First-principles data

Na2SrPbCl6 (space group R3) / r2SCAN+rVV10 shifted to the HSE06 gap / refractive index at long wavelengths 1.75 / electronic permittivity 3.06 / refractive index at 589 nm 1.78 / birefringence at long wavelengths 0.020 / birefringence at 589 nm 0.022 / Abbe number 30
SrZnPoO (space group P63mc) / r2SCAN shifted to the HSE06 gap+SOC / refractive index at long wavelengths 2.63 / electronic permittivity 6.90 / refractive index at 589 nm 2.73 / birefringence at long wavelengths 0.402 / birefringence at 589 nm 0.283 / onset of direct absorption at 1 per μm 1.00 eV
FrAs4O6At (space group P6/mmm) / r2SCAN shifted to the HSE06 gap+SOC / refractive index at long wavelengths 2.13 / electronic permittivity 4.55 / refractive index at 589 nm 2.25 / birefringence at long wavelengths 0.164 / birefringence at 589 nm 0.210 / Abbe number 12
BaAs2S4 (space group Cc) / r2SCAN+rVV10 shifted to the HSE06 gap / refractive index at long wavelengths 2.50 / electronic permittivity 6.25 / refractive index at 589 nm 2.70 / birefringence at long wavelengths 0.251 / birefringence at 589 nm 0.323 / Abbe number 8.6
BSe (space group R3m) / r2SCAN+rVV10 shifted to the HSE06 gap / refractive index at long wavelengths 2.55 / electronic permittivity 6.48 / refractive index at 589 nm 2.65 / birefringence at long wavelengths 0.407 / birefringence at 589 nm 0.451 / Abbe number 21
Ag5AuF8 (space group I-4) / r2SCAN shifted to the HSE06 gap / refractive index at long wavelengths 2.05 / electronic permittivity 4.20 / refractive index at 589 nm 2.27 / birefringence at long wavelengths 0.252 / birefringence at 589 nm 0.084 / onset of direct absorption at 1 per μm 1.70 eV
CoPuBr6 (space group C2/m) / r2SCAN+U+rVV10 shifted to the HSE06 gap / refractive index at long wavelengths 2.04 / electronic permittivity 4.15 / refractive index at 589 nm 2.27 / birefringence at long wavelengths 0.183 / birefringence at 589 nm 0.462 / onset of direct absorption at 1 per μm 2.11 eV
Al4C2SeS (space group I-4) / r2SCAN shifted to the HSE06 gap / refractive index at long wavelengths 2.48 / electronic permittivity 6.13 / refractive index at 589 nm 2.59 / birefringence at long wavelengths 0.068 / birefringence at 589 nm 0.078 / onset of direct absorption at 1 per μm 3.79 eV